Q: What does r2SCAN-D4//ωB97X-D3(BJ) give for the gas-phase dissociation AlMe2(NMe3) → AlMe2 + NMe3 (remark: not checked against measurements)?
A: The bond dissociation energy at 0 K is 1.03 eV.

Q: What does B2GP-PLYP-D3(BJ)//ωB97X-D3(BJ) give for the gas-phase bond fission of AsH$_{2}$Br yielding AsH$_{2}$ + Br (remark: not checked against measurements)?
A: The bond dissociation energy at 0 K is 2.56 eV.

Q: What does CCSD(T)//ωB97X-D3(BJ) give for the reaction SiH$_{2}$(OH$_{2}$)(g) → SiH$_{2}$(g) + H$_{2}$O(g) (remark: not checked against measurements)?
A: The bond dissociation energy at 0 K is 0.53 eV.

Q: What does ωB97M-V//ωB97X-D3(BJ) give for the gas-phase bond fission of AlHBr yielding AlH + Br (remark: not checked against measurements)?
A: The bond dissociation energy at 0 K is 2.77 eV.

Task: estimate the r2SCAN-D4//ωB97X-D3(BJ) result for the gas-phase dissociation GeH2MeCl → GeH2Cl + CH3 (remark: not checked against measurements).
Answer: bond dissociation energy at 0 K 3.11 eV

Q: What does r2SCAN-D4//ωB97X-D3(BJ) give for the gas-phase dissociation SiH2(PH3) → SiH2 + PH3 (remark: not checked against measurements)?
A: The bond dissociation energy at 0 K is 1.25 eV.

Q: What does r2SCAN-D4//ωB97X-D3(BJ) give for the gas-phase dissociation SnCl2(NMe2)2 → SnCl2(NMe2) + NMe2 (remark: not checked against measurements)?
A: The bond dissociation energy at 0 K is 1.72 eV.

Task: estimate the B2GP-PLYP-D3(BJ)//ωB97X-D3(BJ) result for the gas-phase dissociation AlMe2(SMe) → AlMe(SMe) + CH3 (remark: not checked against measurements).
Answer: bond dissociation energy at 0 K 3.40 eV